Simulation summary

formula & symmetry & system & functional & remark & workfunction [eV] \\
\hline
MgHf$_{2}$Ni$_{4}$Al & P$\bar{3}$m1, trigonal & (10$\bar{1}$0) slab, 7.1 Å thin film & PBEsol & - & 4.00 \\
Co$_{2}$Ga$_{2}$Ge & P$\bar{3}$m1, trigonal & (10$\bar{1}$0) slab, 3.4 Å thin film & HISS+SOC & doubtful: the cells may be in different spin or electronic states, so their differences needn't come from the stated change & 4.46 \\
Fe3CoNi6 & P21/m & (010) surface, 4.0 Å film & r2SCAN & - & 4.94 \\
PdAgSn$_{2}$ & - & thin (11$\bar{2}$0)-oriented layer, about 10 Å thick, with bismuth in place of the outermost tin & BEEF-vdW & - & 4.48 \\
Y$_{2}$Pt$_{6}$Si & C2/m, monoclinic & (110) slab, 9.5 Å thin film & HSE06 & - & 3.74 \\
WMo3 & Fm-3m & (110) surface, 6.7 Å film & PBEsol & - & 4.77 \\
W$_{2}$Si & Fddd, orthorhombic & (010) slab, 4.2 Å thin film & HISS & - & 4.26 \\
Co$_{3}$Cu & P4/mmm, tetragonal & (110) slab, 8.7 Å thin film & LDA & - & 5.05 \\
Sc$_{5}$RhAu$_{4}$ & P4/mmm, tetragonal & (110) slab, 9.4 Å thin film & r2SCAN & - & 3.68 \\
Au$_{3}$Ag$_{2}$Sn$_{3}$ & P6$_{3}$/mcm, hexagonal & (10$\bar{1}$1) slab, 11.2 Å thin film & PBEsol & - & 4.46 \\
TiIrAl$_{2}$ & I$\bar{4}$m2, tetragonal & (100) slab, 9.7 Å thin film & PBEsol & - & 4.40 \\
Ti5Ta & P-62m & (10-10) surface, 17.4 Å film & r2SCAN-L & - & 3.16 \\
HfTi2Al2 & P4/mbm & (100) surface, 7.4 Å film & mBEEF & - & 3.99 \\
FeCo$_{4}$ & - & thin (0001)-oriented layer, thickness ≈ 8 Å, indexed as {111} in the underlying cubic cell, Ni substituted for the outermost Co & r2SCAN & - & 4.28 \\
CaNiSi$_{3}$ & I4mm, tetragonal & (100) slab, 6.1 Å thin film & HSE12s & - & 4.11 \\
Sr$_{5}$MgIn$_{4}$ & P4/mmm, tetragonal & (110) slab, 11.4 Å thin film & r2SCAN & - & 2.88 \\